CrMoN2 in P3m1, trigonal, (0001) in-plane biaxial strain of -0.5% by PBEsol → strain normal to the (0001) plane 0.255 %
BiCoO3 in R3c, rhombohedral, under biaxial strain of +2% in the (0001) plane, other dimensions fixed by LDA (remark: doubtful: the average over energy may be far from the value at the Fermi level itself, and can even change the other way) → density of states within about 0.2 eV of the Fermi level 0.368 states/eV per atom
ordered AlP0.6Sb0.4 in R3m, rhombohedral by r2SCAN → theoretical smallest direct gap 0.815 eV
Cd2ZnO3 in P-6m2, hexagonal by r2SCAN → formation energy -1.25 eV/atom
Ir3Cu3Al2 in R-3m by LDA → theoretical band gap 0.00 eV
V5P4Br4 in Cm, monoclinic, (001) in-plane biaxial strain of +2% by PBE → volume 19.5 Å³/atom
TaTe2, freestanding sheet, under an in-plane biaxial strain of +3% by r2SCAN (remark: without LO-TO splitting) → highest zone-center phonon 193 cm-1
Sc3AlN4 in Pmmm, +1.5% biaxial strain in the (100) plane by MACE-MPA-0 (machine-learned potential) → volume 11.1 Å³/atom
HfZrO4 in Pc by MACE-MPA-0+D3(BJ) (machine-learned potential) → volume 11.8 Å³/atom
Sr2SnTiO6 in P4/mmm, tetragonal by MACE-MPA-0 (machine-learned potential) → formation energy -2.81 eV/atom
sphalerite ZnSe, constrained to the MnSe lattice by HSE06 → theoretical band gap 2.08 eV [expt.: unstrained ZnSe (F-43m): band gap 2.82 eV]
CoAl in Imma by PBE → largest spin moment on one atom 0.104 μB, energy relative to the R-3m order -31.45 meV/atom